| formula | space group | system | functional | remark | result |
|---|---|---|---|---|---|
| hafnium oxide | Pca2_1, no. 29 | Mg-on-Hf substitution (Mg(Hf)) | r2SCAN | this charge state isn't settled | shortest Mg–O bond length, q = +1 1.99 Å; displacement of Mg from the lattice site in charge state +1 0.34 Å |
| α-alumina | R-3c, no. 167 | Mg-on-Al substitution (Mg(Al)) | DD-RSH-CAM | this charge state isn't settled | shortest Mg–O bond length, q = +3 1.81 Å; displacement of Mg from the lattice site in charge state +3 0.62 Å |